Calculated properties

crystal & space group & case & method & remark & surface energy [J/m2] & lab value \\
\hline
hcp nickel(0001) slab & - & 6.1-Å-thick slab & DFT (PBE) & - & 1.86 & Ni (Fm-3m): mean surface energy = 1.73 J/m² \\
zinc-blende CdS & F-43m & (110) surface, 8.4 Å film & DFT (PBE) & - & 0.35 & - \\
L10 PdNi & P4/mmm & (110) surface, 11.3 Å film & MEAM (force field) & - & 1.72 & - \\
monoclinic ordered In$_{0.75}$Ga$_{0.25}$P(010) slab & Cm & 8.1-Å-thick slab & CHGNet 0.3.0 (machine-learned potential) & - & 0.19 & - \\
NiTi & P21/m & (010) surface, 11.9 Å film & r2SCAN+rVV10 & doubtful: it includes the strain energy of another functional's geometry & 2.65 & - \\
orthorhombic TiNbMo$_{2}$(010) slab & Imm2 & 6.6-Å-thick slab & DFT-LDA & - & 2.99 & - \\
tetragonal RuCoAl$_{2}$(110) slab & P4/mmm & 6.2-Å-thick slab & PW91 & doubtful: it includes the strain energy of another functional's geometry & 2.13 & - \\
monoclinic Zr$_{2}$CoP(010) slab & P2$_{1}$/m & 3.6-Å-thick slab & DFT-LDA & doubtful: it includes the strain energy of another functional's geometry & 2.26 & - \\
trigonal Ti$_{4}$Al$_{2}$CN(11$\bar{2}$0) slab & P$\bar{3}$m1 & 4.5-Å-thick slab & PET-OMAD-S (machine-learned potential) & - & 2.49 & - \\
orthorhombic caesium triiodide(010) slab & Pnma & 10.2-Å-thick slab & SCAN & doubtful: it includes the strain energy of another functional's geometry & 0.08 & - \\
CsCl-type LiHg(110) slab & Pm$\bar{3}$m & 11.5-Å-thick slab & r2SCAN meta-GGA & - & 0.58 & - \\
rutile HfO2 & P42/mnm & (100) surface, 12.1 Å film & MACE-MPA-0 (machine-learned potential) & - & 1.12 & - \\
monoclinic ordered NiGe$_{0.5}$Si$_{0.5}$(100) slab & P2$_{1}$ & 13.8-Å-thick slab & DFT (PBEsol) & - & 0.76 & - \\
alpha-cristobalite SiO2 & P43212 & (001) surface, 5.3 Å film & r2SCAN+D4 & doubtful: it includes the strain energy of another functional's geometry & 2.26 & SiO2 (amorphous): mean surface energy = 0.26 J/m² (296 K, total surface energy (enthalpy), heat of solution) \\
rhombohedral LiScTe$_{2}$(11$\bar{2}$0) slab & R3m & 6.9-Å-thick slab & DFT (PBE) & doubtful: it includes the strain energy of another functional's geometry & 0.35 & - \\
orthorhombic Ga$_{2}$AlAs$_{3}$(010) slab & Imm2 & 18.1-Å-thick slab & DFT (PBE) & doubtful: it includes the strain energy of another functional's geometry & 0.55 & - \\